Calculated properties

| formula | case | theory | remark | result |
|---|---|---|---|---|
| Si (Fd-3m) with B on 3.12% of the Si sites (1.5×10²¹ cm⁻³) | periodic array of neutral dopants, at the undoped r2SCAN lattice, no spin-orbit coupling | HSE06 on r2SCAN geometries | not checked against measurements | rigid-band E$_V$ − E$_F$ of the undoped host at the same hole density 0.394 eV; rigid-band density of states at the Fermi level of the undoped host at the same hole concentration 6.3e+21 per eV per cm³ |
| heavily germanium-doped GaAs (F-43m, 1.4×10²¹ dopant atoms/cm³ on 6.25% of the arsenic sites) | neutral dopants arranged periodically, fixed undoped r2SCAN cell, without spin-orbit interaction | DFT (r2SCAN) | not checked against measurements | rigid-band E$_V$ − E$_F$ of the undoped host at the same hole density 0.348 eV; rigid-band density of states at the Fermi level of the undoped host at the same hole concentration 6.4e+21 per eV per cm³ |
| Si3Ge (P-4m2) with B on 2.08% of the Ge sites (2.5×10²⁰ cm⁻³) | ordered alloy, periodic array of neutral dopants, at the undoped r2SCAN lattice, no spin-orbit coupling | LAK on r2SCAN geometries | not checked against measurements | E$_V$ − E$_F$ 0.140 eV; distance of the Fermi level below the bottom of the conduction band 1.067 eV |
| SiC (polytype 3C, space group F-43m, dopant Ga, Si-site dopant occupancy 6.25%, concentration 3.0×10²¹ cm⁻³) | neutral dopants arranged periodically, fixed undoped r2SCAN cell, without spin-orbit interaction | TASK on r2SCAN geometries | not checked against measurements | rigid-band E$_V$ − E$_F$ of the undoped host at the same hole density 0.274 eV; rigid-band density of states at the Fermi level of the undoped host at the same hole concentration 1.5e+22 per eV per cm³ |
| Be-doped GaN (P63mc, 2.78% of Ga sites substituted, 1.2×10²¹ cm⁻³) | neutral dopants arranged periodically, fixed undoped r2SCAN cell, without spin-orbit interaction | DFT (r2SCAN) | not checked against measurements | rigid-band E$_V$ − E$_F$ of the undoped host at the same hole density 0.160 eV; rigid-band density of states at the Fermi level of the undoped host at the same hole concentration 1.2e+22 per eV per cm³ |
| Si (Fd-3m) with In on 3.12% of the Si sites (1.5×10²¹ cm⁻³) | periodic array of neutral dopants, at the undoped r2SCAN lattice, no spin-orbit coupling | HSE06 on r2SCAN geometries | not checked against measurements | rigid-band E$_V$ − E$_F$ of the undoped host at the same hole density 0.394 eV; rigid-band density of states at the Fermi level of the undoped host at the same hole concentration 6.3e+21 per eV per cm³ |
| B-substituted SiGe (F-43m, 1.56% B occupancy on the Si site, 3.7×10²⁰ cm⁻³) | long-range-ordered alloy, regularly spaced neutral dopants, constrained to the pristine r2SCAN cell, no SO coupling | LAK on r2SCAN geometries | not checked against measurements | rigid-band E$_V$ − E$_F$ of the undoped host at the same hole density 0.187 eV; rigid-band density of states at the Fermi level of the undoped host at the same hole concentration 3.1e+21 per eV per cm³ |
| Ge-substituted InAs (F-43m, 1.56% Ge occupancy on the As site, 2.8×10²⁰ cm⁻³) | regular array of uncharged dopant atoms, r2SCAN+rVV10-optimized cell of the undoped host, spin-orbit effects omitted | DFT (r2SCAN) | not checked against measurements | E$_V$ − E$_F$ 0.110 eV; distance of the Fermi level below the bottom of the conduction band 0.209 eV |